Calculated properties

When the nitrogen–vacancy complex (N_O–V_In) in monoclinic InGaZnO4 (P2/m) (Ga and Zn ordered in rows, charge 0, spin 1, on the In site with 6 O at a mean 2.19 Å and the O site with 1 Ga and 3 In at a mean 2.15 Å, about C1 symmetry, nucleus: N with 1 O at 1.23 Å, 1 Zn at 2.13 Å and 2 In at 2.36 to 2.45 Å, part of the defect and with the most spin) is calculated with r2SCAN on HSE06 geometries (remark: in a test radical the isotropic part was over 25% off the all-electron value), the isotropic ¹⁴N hfcc is 21.2 MHz and the ¹⁴N anisotropic hyperfine constant b (A∥ = a + 2b) is -11.6 MHz.